{"formula": "a-Al2O3/a-Si3N4 stack", "case": "O atom (bonded to 3 Al at 1.74 to 1.81 Å; 4.7 Å into the amorphous Al2O3 from the interface) in a stack", "xc": "PBEsol ΔSCF on HSE06 geometries", "remark": "atoms' shifts narrowly missed their lab check; one small model of the interface", "O 1s chemical shift from the average binding energy in the bulk-like region of the amorphous Al2O3 [eV]": 0.26, "initial-state shift ΔEB of the O 1s level relative to its mean in the interior of the amorphous Al2O3 [eV]": 0.17, "O 1s final-state shift vs. the mean BE inside the a-Al2O3 layer [eV]": 0.09}
{"formula": "the reactant complex of the gas-phase ligand exchange MoO2I2 + AlH3 → MoH(O)2I + AlH2I", "case": "singlet", "xc": "r2SCAN-D4//ωB97X-D3(BJ)", "remark": "not checked against measurements", "ΔH(298 K) relative to separated reactants [kJ/mol]": -90.9}
{"formula": "the gas-phase dissociative electron attachment e⁻ + SiHEt2 → SiEt2 + H⁻", "xc": "ωB97M-V//ωB97X-D3(BJ)", "remark": "not checked against measurements", "thermochemical threshold at 0 K [eV]": 1.91}
{"formula": "solid Zn(tmeda)(C8H4F3O2S)2 (C8H4F3O2S has SMILES O=C(C=C([O-])C(F)(F)F)c1cccs1)", "case": "crystalline molecular solid, P21/c symmetry, primitive-cell Z = 4", "xc": "PBE0-D4//rev-vdW-DF2", "remark": "the same calculation in rev-vdW-DF2 missed its lab check on differences between like compounds", "magnitude of the static lattice energy (vibrations neglected) [kJ/mol]": 143.2, "enthalpy change on sublimation at 298 K [kJ/mol]": 137.9, "change in D4 dispersion energy on sublimation (static, gas minus crystal) [kJ/mol]": 137.5}
{"formula": "the aqueous cleavage of the In-O bond of In(OH)2(H2O)-OGa(OH)2(H2O) (a cluster model of an oxide of In, Ga, Zn or Sn, such as IGZO or ITO) by HF with H3O⁺", "case": "3 further explicit waters, etchant at 1 mol/L, its parts already together, an alternative to the lowest path found, a path on which the metal first binds the new group", "xc": "LC-ωPBE-D3(BJ)/SMD//B3LYP-D4", "remark": "this method missed its lab check; the metal has fewer neighbors than in many solids, so may react far more easily than its film; the metal may hold too few waters; ωB97M-V's barriers on metals are below measured ones; forms with a further bridge, which can be much lower, were left out", "ΔG‡(25 °C, largest rise from reactants or any earlier minimum) [kJ/mol]": 52.1}
{"formula": "m-ZrO2", "case": "Cr dopant on a Zr site (Cr_Zr), overall spin moment 1 μB when the defect charge is +1, 2 μB when it is 0", "xc": "HSE06", "remark": "such values missed their lab check", "full width at half maximum of the emission band at 0 K for electron capture at charge +1 [eV]": 0.57}
{"formula": "HBr adsorbed on Mo(110), with half a layer of O in threefold hollows (2×1)", "case": "coverage 0.89 per nm², reacted: split into Br (on Mo) and H (on Mo), 1 Br-H bond opened", "xc": "r2SCAN+rVV10", "nonlocal dispersion contribution to the adsorption energy [eV]": -0.29}
{"formula": "(-111)-oriented monoclinic HfO2 after surface hydroxylation (2.3 × 10¹⁴ terminal and 2.3 × 10¹⁴ bridging OH groups/cm²)", "case": "surface Hf atom (bonded to 7 O; 1.6 Å below the adsorbate-free surface's top heavy atom) beside intact adsorbed acetone, areal coverage of 0.76 per square nanometer", "xc": "HSE06 ΔSCF on r2SCAN+rVV10 geometries", "remark": "its lab check passed, but had no case like this; its calibration, in a metal, may not carry over; a bond of the surface opens; less sure for a transition metal in a compound", "Hf 4f7/2 XPS peak position on a binding-energy scale zeroed at the adsorbate-free surface's vacuum level and calibrated with one measured line [eV]": 21.61}
{"formula": "regular zinc-oxygen bond near the interface of amorphous HfO2 on amorphous InGaZn4O7", "case": "0.2 Å into the amorphous HfO2 from interface 1, total charge 0, reaction: among the atoms of Zn-O + H2O, a step that breaks O-Hf and O-H and forms Ga-O, Zn-O, Zn-O, O-Hf and O-H", "xc": "HSE06 + transition-state theory with a kT/h prefactor", "remark": "one path at one site in one model; a more direct path may be much lower; an end point may not be fully relaxed; not checked against measurements", "log10 of the ZPE-corrected forward rate constant in s⁻¹ at 125 °C": 4.4, "log10 of the ZPE-corrected forward rate constant in s⁻¹ at 400 °C": 8.1}
{"formula": "uncovered (0001) face of alpha-phase Al2O3", "case": "reaction MoF6 → MoF5* + F* (dissociative adsorption), 1.37 nm² simulation cell", "xc": "rev-vdW-DF2//r2SCAN+rVV10", "remark": "not checked against measurements; other bonds change too", "energy of reaction, from isolated reactants to product [eV]": -4.00}
{"formula": "a free-standing (001) film of 6 cation layers cut from brookite (Pbca) TiO2", "case": "indexed on a 9.2 × 5.4 × 5.1 Å cell, with 1 H2O taken up on each face per 50 Å² cell", "xc": "r2SCAN+rVV10", "remark": "this method missed its lab check", "γ_surf (mean of both faces, relative to the crystal and free H2O at 0 K) [J/m²]": 0.90, "integral adsorption energy per H2O, starting from the uncovered film (negative for exothermic uptake) [eV]": -1.560}
{"formula": "SiH3(NiPr2) adsorbed on Ge(100)-(2×1), with one Cl on each dimer atom", "case": "coverage 0.78 per nm², reacted: split into SiC6H16NCl (with Cl from the surface, unbound) and H (on Ge), 1 Si-H bond opened", "xc": "ωB97M-V//r2SCAN+rVV10", "remark": "not checked against measurements; other products may be lower", "adsorption energy with surface reaction, referenced to the gas-phase molecule (exothermic negative) [eV]": -1.16}
{"formula": "gaseous Al2(C4H7O3)2(Me)4 in the saturated vapor over solid Al2(C4H7O3)2(Me)4 (C4H7O3 has SMILES COC(=O)C(C)[O-])", "case": "hypothetical molecular crystal isostructural with its gallium counterpart, space group P21/c, 2 formula units per primitive cell", "xc": "r2SCAN-D4//rev-vdW-DF2", "remark": "the same calculation in rev-vdW-DF2 missed its lab check on differences between like compounds; melting and decomposition are ignored; this method overstates metal-organics' vapor pressures, on average over tenfold", "gas-phase mole fraction at the 1 Torr saturation temperature": 0.99}
{"formula": "fcc Ir(111) / D023 Al3Zr(114) junction", "case": "stack given from the bottom upwards, 28:3 matched surface cells, coherency strain up to 1.4%, azimuthal misorientation 13° between successive crystals' close-packed rows", "xc": "PBEsol + SOC + Landauer transport", "remark": "the same calculation in r2SCAN missed its lab check on sharp joins of pure metals; an idealized interface", "specific resistance [fΩ m²]": 1.91, "average electron reflection coefficient, incident from the bottom Ir [%]": 84.4, "mean electron reflection probability for incidence from the upper Al3Zr [%]": 25.2, "area-normalised Landauer conductance, G/A [×10¹⁵ S/m²]": 0.2868}
{"formula": "O⁻ + MoOCl(OH) dissociation channel of isolated MoO2Cl(OH)⁻", "xc": "ωB97M-V//ωB97X-D3(BJ)", "remark": "not checked against measurements; unsure, as CCSD(T) disagrees", "ΔE of dissociation at 0 K [eV]": 6.74}
{"formula": "HfCl4 on a free-standing WSe2 monolayer", "case": "molecularly adsorbed at 0.66 per nm²", "xc": "r2SCAN+rVV10", "smallest interatomic distance between non-bonded adsorbate Hf and surface Se atoms [angstrom]": 3.93, "largest adsorption-induced change in Hf-Cl bond length [angstrom]": 0.005}
{"formula": "β-Si3N4", "case": "O–O complex (O_i–O_N), charge 0, spin 1/2, on the N site with 3 Si at a mean 1.73 Å, about Cs symmetry, nucleus: Si with 4 N at 1.73 to 1.77 Å, 2.49 Å from the atom with the most spin", "xc": "PBEsol on HSE06 geometries", "remark": "the isotropic part lacks core polarization", "Si-29 contact hyperfine constant [MHz]": -4.82, "b(²⁹Si) (A∥ = a + 2b) [MHz]": -0.71}
{"formula": "F adatom on Si-terminated Mo3Si(110)", "xc": "rev-vdW-DF2", "ΔE_ZPE upon adsorption [eV]": 0.05, "total net Bader charge summed over the adsorbate atoms [e]": -0.88, "adsorbate-induced work function change, one adsorbate per 1.35 nm² [eV]": 0.25, "highest-frequency harmonic mode of the adsorbate [cm^-1]": 590}
{"formula": "hexagonal Hf", "sg": "P6_3/mmc", "case": "O_i diffusion, slowest diffusion direction, almost isotropic", "xc": "r2SCAN + harmonic transition-state theory", "remark": "this method missed its lab check on diffusivities", "log10 of the diffusion coefficient in m²/s at 100 °C": -36.4, "log10 of the diffusion coefficient in m²/s at 400 °C": -22.9, "log10 of the diffusion coefficient in m²/s at 800 °C": -16.7, "activation energy for diffusion from the Arrhenius slope at 400 °C [eV]": 2.23, "log10 D0 (D0 in m²/s, T = 400 °C)": -6.2}
{"formula": "aqueous conversion of [ZrF4(H2O)4] (dodecahedral, singlet) to [ZrF4(H2O)2] (octahedral, singlet)", "case": "atom balance closed with H2O(liq)", "xc": "ωB97M-V/SMD//B3LYP-D4 with 12 explicit outer waters and a learned potential's vibrations", "remark": "not checked against measurements; unsure by about 10 kJ/mol", "ΔG⦵ at 25 °C [kJ/mol]": 21.0}
{"formula": "sinoite (Si2N2O)", "case": "H–vacancy complex (H_i–V_O), spin-1/2 center with charge -2 and roughly C1 symmetry", "xc": "r2SCAN on HSE06 geometries", "total net spin on hydrogen atoms [electrons]": 0.04, "total net spin on nitrogen atoms [electrons]": 0.25, "total net spin on oxygen atoms [electrons]": 0.07, "total net spin on silicon atoms [electrons]": 0.63}
{"formula": "amorphous InGaZnO4 of low density (4.75 g/cm³)", "case": "O atom (bonded to 2 In and 1 Ga; to 2 In, 1 Ga and 1 Zn without the defect; 3.26 Å from the defect) at interstitial H (charge -1; as a hydroxyl; nearest metals Zn at 2.3 Å, Ga at 2.3 Å, In at 2.6 Å, In at 2.8 Å and In at 2.8 Å)", "xc": "r2SCAN", "remark": "not checked against measurements; a learned potential made the glass; it may ionize in a larger cell; metals trap two of the electrons, and in HSE06 such forms are almost never as stable as charge +1; includes a lasting rearrangement of the glass; without the cell's charged background, about 0.2 eV higher per unit of positive charge; with the core hole its sign may differ", "initial-state O 1s core-level shift (CLS) from the mean O binding energy in the defect-free film [eV]": -0.14, "initial-state O 1s core-level binding energy shift relative to the same atom in the defect-free structure [eV]": -0.28}
{"formula": "bare Pt(111) surface", "case": "one impact of a neutral 6.8 eV Xe atom, polar angle of incidence 45°, impact parameters of 1.40 Å and 1.12 Å with respect to two first-layer Pt atoms, surface temperature 0 K, depth counted downward from the top host atom", "xc": "r2SCAN molecular dynamics", "remark": "one trajectory, not a mean", "potential energy gain after 128.4 fs [eV]": 2.73, "potential energy gain after 134.2 fs [eV]": 2.69, "potential energy gain after 191.9 fs [eV]": 1.92, "potential energy gain after 246.3 fs [eV]": 1.93, "potential energy gain after 300.4 fs [eV]": 1.66, "potential energy gain after 354.9 fs [eV]": 0.96}
{"formula": "Cl at the Σ9 symmetric tilt GB in fcc Ir with boundary plane (221) and tilt axis [1-10]", "case": "substitutional (Ir replaced), solute loading 2.25 atoms per nm²", "xc": "PBEsol + SOC + Landauer transport", "remark": "the same calculation in r2SCAN missed its lab check on pure metals' clean boundaries; may not be converged", "solute-induced increase in specific grain boundary resistance [fΩ m²]": 0.062, "specific resistance [fΩ m²]": 0.734, "mean electron reflection probability [%]": 57.9, "area-normalised Landauer conductance, G/A [×10¹⁵ S/m²]": 0.7888}